Compound & Symmetry & Case & Method & Remark & Result \\
\hline
Fe$_2$HfF$_8$ & I$\bar{4}$2m, tetragonal & (110) facet, film 10.4 angstroms in thickness & DFT (PBEsol) & doubtful: the cell isn't fully relaxed & max. atomic spin moment m$_s$ 3.486 μ_B \\
NbMo & - & thin (110)-oriented layer, thickness ≈ 9 Å, W substituted for the outermost Nb & vdW-DF-cx & doubtful & density of states N(E) averaged over approximately E$_F$ ± 0.2 eV 0.670 states/eV per atom \\
YScIn$_2$N$_4$ & P2$_1$/m, monoclinic & (010) facet, film 6.6 angstroms in thickness & HISS & doubtful: it includes the strain energy of another functional's geometry & surface energy per unit area 2.17 J/m² \\
Ta$_4$GaGeC$_2$ & Amm2, orthorhombic & - & DFT (PBEsol) & - & density of states N(E) averaged over approximately E$_F$ ± 0.4 eV 0.386 states/eV per atom \\